Simulation summary

compound  case  theory  remark  C_Q(¹⁷O) [MHz]
amorphous InGaZnO4  O atom (bonded to 1 Ga and 2 Zn; to 1 In, 1 Ga and 2 Zn without the defect; 3.24 Å from the defect) at an O vacancy holding two H (charge +2; as one H on metal and a hydroxyl; the missing O was bonded to 3 In and 1 Zn; nearest metals In at 1.8 Å, Zn at 2.0 Å, In at 2.4 Å, In at 2.6 Å and Ga at 3.5 Å)  HSE06 on r2SCAN geometries  such values missed their lab check; a learned potential made the glass; includes a lasting rearrangement of the glass  4.00